Computed values

* Na4Li3Ba8AgTe8F8 (P-42m): DFT-r2SCAN ε_elec from r2SCAN 4.43
* ScSbO3 (Pnma): DFT-r2SCAN ε_elec from r2SCAN 5.72
* CuGaSi₂P₄ (I-42m): DFT-r2SCAN ε_elec from r2SCAN 11.13
* monazite-type BiAsO₄: DFT-r2SCAN ε_elec from r2SCAN 4.59
* elpasolite Rb₂NaInF₆: DFT-r2SCAN ε_elec from r2SCAN 2.09
* ordered K₁.₂Li₀.₈BaMgH₆ (R-3m): DFT-r2SCAN ε_elec from r2SCAN 3.57
* W3TeS5 (C2/m): DFT-r2SCAN ε_elec from r2SCAN 11.22
* Sn3O4F4 (Pbcn): DFT-r2SCAN ε_elec from r2SCAN 3.17
* MgGa₂Te₄ (I-4): DFT-r2SCAN ε_elec from r2SCAN 7.58
* AgBeAuO₄ (Cmme): DFT-r2SCAN ε_elec from r2SCAN 8.17
* BiGaF₈ (C2/m): DFT-r2SCAN ε_elec from r2SCAN 2.19
* In₂AlAs₃ (Cmc2₁): DFT-r2SCAN ε_elec from r2SCAN 10.20